First-principles data

crystal; symmetry; functional; absorption of a small sphere in water (400 to 700 nm) [μm²/μm³]; absorption of a small sphere in water (700 to 1350 nm) [μm²/μm³]
AlGa3Cu4Sr2; No. 115; DFT (r2SCAN); 29; 4.5